Simulation summary

r²SCAN+rVV10 gives NaScHfO₄(010) surface in Pmc2₁ a depth of the conduction band minimum below the vacuum level in semilocal DFT of 1.99 eV and an ionization potential (semilocal DFT) of 6.67 eV.
r²SCAN+rVV10 predicts that the (10-10) surface of γ-In2Se3 in P61 (remark: a learned potential puts a cut that couldn't be used 0.12 J/m² lower) has a depth of the conduction band minimum below the vacuum level in semilocal DFT of 4.55 eV and an ionization potential (semilocal DFT) of 6.05 eV. Experiment gives In2Se3 (α) an electron affinity of 3.6 eV (nanostructure, 57 nm thick nanosheet).
r²SCAN+rVV10 predicts that the (010) surface of Ga4SnS7 in Pc has a depth of the conduction band minimum below the vacuum level in semilocal DFT of 3.35 eV and an ionization potential (semilocal DFT) of 6.10 eV.
r²SCAN+rVV10 gives Ba₂HfO₄(001) surface in I4/mmm a depth of the conduction band minimum below the vacuum level in semilocal DFT of 0.16 eV and an ionization potential (semilocal DFT) of 3.92 eV.
r²SCAN+rVV10 gives the (100) surface of K2AuBi in Cmcm a depth of the conduction band minimum below the vacuum level in semilocal DFT of 0.82 eV and an ionization potential (semilocal DFT) of 2.02 eV.
r²SCAN+rVV10 predicts that the (100) surface of defect chalcopyrite ZnGa2S4 in I-4 (remark: about 0.6 eV less on a face of like energy) has a depth of the conduction band minimum below the vacuum level in semilocal DFT of 4.42 eV and an ionization potential (semilocal DFT) of 7.36 eV.
r²SCAN+rVV10 predicts that Cu₂InGaTe₄(110) surface in I-4 has a depth of the conduction band minimum below the vacuum level in semilocal DFT of 3.96 eV and an ionization potential (semilocal DFT) of 4.79 eV.
r²SCAN+rVV10 gives the (11-20) surface of wurtsalt ZnZrN2 in P3m1 (remark: a learned potential puts a cut that couldn't be used 0.16 J/m² lower) a depth of the conduction band minimum below the vacuum level in semilocal DFT of 1.84 eV and an ionization potential (semilocal DFT) of 4.36 eV.